[PET-MAD-S 1.6 (machine-learned potential)] Zr2NbSnS6Te2 (Cm, no. 8) (remark: doubtful: it includes the strain energy of another functional's geometry): formation enthalpy = -1.11 eV per atom
[DFT (PBEsol)] CoTiRhSe4 (Cm), (010) surface, 3.5 Å film: largest local magnetic moment (spin contribution) = 0.000 μB
[hybrid DFT (HSE06)] CsVS2O8 (P-3, no. 147), neutral oxygen monovacancy (2-fold site), 36-atom simulation cell (remark: doubtful): theoretical max. energy gap near EF = 2.802 eV
[DFT (PBEsol)] Pt2PdSn6(10-10) slab (P-3m1, no. 164), film 11.8 angstroms in thickness: density of states N(E) averaged over approximately EF ± 0.2 eV = 0.479 states/eV per atom
[DFT (r2SCAN)] Ca2Pd2Bi (P4/mbm, no. 127): formation enthalpy = -0.73 eV per atom
[MS-B86bl] SrNi3Si2 (P6_3/mmc, no. 194), neutral antisite nickel on the silicon sublattice, 36-atom simulation cell: density of states N(E) averaged over approximately EF ± 0.4 eV = 0.507 states/eV per atom
[DFT (r2SCAN)] paramontroseite VO2(100) slab (Pnma, no. 62), film 13.9 angstroms in thickness: mean nearest-neighbour (NN) spacing = 1.824 Å, z_max − z_min of the slab's atomic positions = 13.44 Å, separation of the closest pair of atoms = 1.745 Å
[DFT (r2SCAN)] La3Al4 (Immm, no. 71): crystallographic density Dx = 4.414 g/cm3, mean nearest-neighbour (NN) spacing = 2.906 Å, a-axis length = 4.393 Å, lattice parameter b = 4.573 Å, lattice constant c = 19.65 Å, average nearest-neighbor distance around Al (CN = 2) = 2.603 Å
[LDA+U] cuprite (Cu2O): theoretical max. energy gap near EF = 0.815 eV, theoretical electronic gap between occupied and empty levels = 0.815 eV [expt.: band gap 2.17 eV (yellow series)]
[DFT (r2SCAN)] NaGeP (P3m1, no. 156), neutral germanium monovacancy, 72 atoms per supercell, pure elements as reference: defect formation enthalpy ΔHf = 2.66 eV
[DFT (r2SCAN)] RuB, (10-10) film, thickness of about 12 Å, with substitution of the outermost B by P: density of states N(E) averaged over approximately EF ± 0.2 eV = 0.325 states/eV per atom
[DFT (PBEsol)] Fe11Si (Cmmm): frequency of the lowest Γ-point optical mode (negative values denote imaginary frequencies) = 142.4 cm-1